Simulation summary

Q: What does PET-MAD-S 1.6+D3(BJ) (machine-learned potential) give for InAlN2 [R3m, #160]?
A: The E_f is -0.80 eV/atom.

Q: What does DFT-PBE give for Li3ZnSn [R3m] (+1.2% uniaxial strain along [0001])?
A: The cell length a is 4.556 Å, the cell length c is 14.37 Å, the D_calc is 3.951 g/cc, the average nearest-neighbour interatomic distance is 2.766 Å, the shortest Zn nearest-neighbour distance is 2.738 Å and the longest Zn–X distance (X = first-shell neighbor) is 3.313 Å.

Task: estimate the DFT-PBE result for IrAg3 [Pnnm, #58].
Answer: D_calc 12.79 g/cc, average nearest-neighbour interatomic distance 2.753 Å, cell length a 5.086 Å, b 9.571 Å, cell length c 2.753 Å and average Ir-site bond length (12 nearest neighbors) 2.869 Å

Q: What does DFT-PBEsol give for an atomically thin sheet of Cu2WS4 (copper tungsten sulfide) (isotropic in-plane strain of +1%)?
A: The lowest optical-branch frequency at the BZ center (negative for an imaginary mode) is 92.59 cm^-1.

Q: What does DFT-r2SCAN give for ZrTiSi4 [Pmmn, #59] (biaxial ε_∥ = +3%, (010) plane)?
A: The longest Si–X distance (X = first-shell neighbor) is 2.887 Å and the perpendicular strain ε_⊥ along the (010) normal is -1.437 %.

Q: What does PBE+D3(BJ) give for MoReS4 [Pm] (+3% biaxial strain in the (001) plane, other dimensions held)?
A: The calculated energy gap is 0.00 eV.

Task: estimate the PBE+D3(BJ) result for ZrSnSe4 [P-3m1, #164] (biaxial ε_∥ = +2.4%, (0001) plane).
Answer: strain energy E_s 10.24 meV/atom and mean in-plane stress σ_∥ (positive = tensile) 2.748 GPa

Task: estimate the GLLB-SC result for WMoS3Se [P3m1] (-1.6% biaxial strain in the (0001) plane).
Answer: calculated energy gap 0.93 eV